ordered W0.25Mo0.75N (P3m1, trigonal)
functional: AM05
DOS near EF (about ±0.2 eV): 0.670 states/eV per atom